zinc-blende aluminum monophosphide, F in an interstitial position, charge state -1, free-carrier scattering neglected by r²SCAN + T-matrix and Boltzmann transport (remark: this method missed its lab check on dopants that give free carriers; the defect's scattering is probably a little low; rough, as an atom is too loosely held to be harmonic) → defect concentration for a 10% reduction in lattice thermal conductivity at 300 K 5.1e+18 cm⁻³, defect concentration for a 50% reduction in lattice thermal conductivity at 300 K 7e+19 cm⁻³
In-Ga-Zn oxide (amorphous, 1:2:1 metal atomic ratio), O atom (neighbours Ga at 1.94 Å (which has 4 O), Ga at 2.12 Å (5 O), In at 2.15 Å (6 O), In at 2.30 Å (4 O); 2.18 Å from the defect) at an O vacancy with one H 3.5 Å away (charge -1; as H on metal; the missing O was bonded to 1 In and 2 Ga; the metals nearest to the vacant site are In at 1.5 Å, Ga at 1.7 Å, In at 2.6 Å, Ga at 2.9 Å and Ga at 3.2 Å) by HSE06 on r²SCAN geometries (remark: such values missed their lab check; a learned potential made the glass; metals trap two of the electrons, and in HSE06 such forms are almost never as stable as charge +1) → ¹⁷O C_Q 1.23 MHz, η$_Q$ 0.61
wurtzite aluminium nitride (space group P6$_3$mc, hexagonal), defect pair of substitutional Ca on the Al site and H in an interstitial position, charge +1, spin 1/2, about C1 symmetry, nucleus: Al with 4 N at 1.86 to 1.90 Å, 1.9 Å from the atom with the most spin by r²SCAN on HSE06 geometries (remark: the isotropic part lacks core polarization) → isotropic hyperfine parameter a for ²⁷Al -26.7 MHz, ²⁷Al dipolar hyperfine coupling b (A$_∥$ = a$_{iso}$ + 2b) 0.61 MHz
In-Ga-Zn oxide (amorphous, 3:2:1 metal atomic ratio), O atom (neighbours Ga at 1.89 Å (which has 4 O), Ga at 1.90 Å (3 O), In at 2.14 Å (5 O), In at 2.45 Å (6 O); 2.51 Å from the defect) at an O vacancy holding one H (charge +1; as H on metal; the missing O was bonded to 2 In and 2 Ga; nearest metals Ga at 1.8 Å, Ga at 2.1 Å, In at 2.5 Å, In at 2.6 Å and In at 3.6 Å) by HSE06 ΔSCF on r²SCAN geometries (remark: not checked against measurements; a learned potential made the glass; without the cell's charged background, about 0.2 eV higher per unit of positive charge) → ΔE$_B$(O 1s) with respect to the pristine-film O average 0.91 eV
CuBe (space group Pm-3m, cubic), (111) cleavage, stepped fracture surface, lateral cell size 3.78 Å by 6.54 Å by r²SCAN+rVV10 on r²SCAN geometries (remark: not checked against measurements) → relaxed work of separation W$_{sep}$ for the lowest-energy structure found with r2SCAN (both surfaces combined) 5.00 J m⁻²
vanadium trialuminide (space group I4/mmm, tetragonal), antisite mixing between the sublattices, D0₂₂, long-range order parameter S = 0.75 (S = 1 fully ordered, S = 0 random), ferromagnetic starting moments by GGA-PBEsol → density of states at the Fermi level 0.48 states/(eV atom), energy per atom relative to the perfect crystal 0.111 eV per atom
HfNBr$_3$* → HfBr$_3$* + N* on the Hf/N-terminated HfN(100) surface by r²SCAN+rVV10//rev-vdW-DF2 (remark: the same calculation in rev-vdW-DF2 missed its lab check; no saddle, and the path may rise further) → peak energy of the proposed reaction pathway with respect to the adsorbed reactant 3.09 eV
In-Ga-Zn oxide (amorphous, 1:1:2 metal atomic ratio), O atom (bonded to 2 In and 2 Zn; 2.62 Å from the defect) at interstitial H (charge -1; as a hydroxyl; nearest metals Zn at 2.2 Å, In at 2.4 Å, Zn at 2.4 Å, Zn at 2.7 Å and Zn at 3.0 Å) by LAK on r²SCAN geometries (remark: such values missed their lab check; a learned potential made the glass; it may ionize in a larger cell; metals trap two of the electrons, and in HSE06 such forms are almost never as stable as charge +1) → ¹⁷O C_Q -1.92 MHz